formula; symmetry; case; method; mean outward shift of the defect site's first shell of neighbours [Å]; largest shift of a host atom [Å]
VIrRh2; P4/mmm; neutral V vacancy, 32-atom cell; r²SCAN; 0.009; 0.037